DFT results

| crystal | functional | q_Al (Hirshfeld, product 1) [e] | length of the newly formed O–H bond in the second product [Å] | BO_Mayer(O–H) of the new bond in product 2 | Hirshfeld partial charge q(O) in the second product [e] |
|---|---|---|---|---|---|
| the gas-phase abstraction Al(CH3)3 + O → Al(CH2)(CH3)2 + OH | ωB97X-D3(BJ) | 0.56 | 0.98 | 0.99 | -0.17 |